Calculated properties

Rh (space group Fm-3m), pair of Mn atoms, each substituting for Rh,, 108-site supercell, 2.71 Å apart, on lattice sites 2.69 Å apart, sharing 4 host neighbours, antiparallel moments
functional: r2SCAN
remark: not checked against measurements; this functional magnetizes the host in some of these cells, perhaps spuriously
energy of another magnetic state above this one (with parallel moments): 0.100 eV